Simulation summary

formula  space group  case  expt.  method  remark  electron effective mass [m_0]
HfTiGe$_2$O$_8$  Immm  -  -  PBE  -  0.45
Mg$_2$Cd$_4$Te$_5$S  Cm  -  -  r2SCAN  -  0.15
Al4P2AsSb  Pm  -  -  r2SCAN  -  0.31
r-BN  R3m  sheet, 1 layer  -  rev-vdW-DF2  -  0.95
K$_2$TeO$_3$  P$\bar{3}$  -  -  PBEsol  -  1.15
Ca6N2BiSb  Fm-3m  -  -  PBE  -  0.15
BiScSTe$_2$  R3m  -  -  PBEsol  doubtful: the gap is so narrow that the bands may be inverted  0.71
1T-SnSe$_2$  P$\bar{3}$m1  freestanding sheet, 4 layers  -  r2SCAN  -  0.33
Al$_3$P$_2$As  Imm2  -  -  revPBE+D3(BJ)  doubtful  0.32
Cd2AlGa3Se8  C2  -  -  PBEsol  -  0.14
Zn$_4$SiGe$_3$N$_8$  P1  -  -  PBE  -  0.21
Sc$_3$InGa$_2$N$_6$  Cm  -  -  PBEsol  -  0.45
Sc3InSi4O14  C2  -  -  PBEsol  -  0.65
Zn$_2$GeSiN$_4$  Pc  -  -  PBEsol+D3  -  0.24
Mg$_7$CdZn$_2$S$_6$Se$_4$  P1  -  -  TASK  doubtful: the result may have an error that comes from the set-up or the analysis  0.31
rhombohedral Bi2Te3  R-3m  -  electron mass = 0.58 m_e (tetradymite, density-of-states)  LDA  -  0.09